WH<sub>2</sub> (#225) was studied in isotropic Eliashberg theory in r²SCAN, where its superconducting T<sub>c</sub> within the isotropic approximation to Eliashberg theory equals 12.1 K.